Computed values

When gaseous TiCp2Cl2 (name: dichlorobis(cyclopentadienyl)titanium) is calculated with ωB97M-V without VV10//ωB97X-D3(BJ), the dipole moment is 5.20 D. We ran scalar-relativistic r²SCAN on a neutral Be atom interacting with a neutral Cr atom in vacuum (lowest electronic state found, positive if the Cr end is positive) and found that its dipole moment (0.07 Å apart) is 1.52 D, its dipole moment (0.1 Å apart) is 1.52 D, its dipole moment (0.125 Å apart) is 2.48 D, its dipole moment (0.15 Å apart) is 2.48 D, its dipole moment (0.2 Å apart) is 2.34 D and its dipole moment (0.25 Å apart) is 2.21 D. When gaseous CuCl(PF3) (name: chloro(trifluorophosphine)copper) is calculated with ωB97M-V without VV10//ωB97X-D3(BJ), the dipole moment is 5.17 D. When gaseous SiHCl is calculated with ωB97X-D3(BJ), the dipole moment is 1.05 D.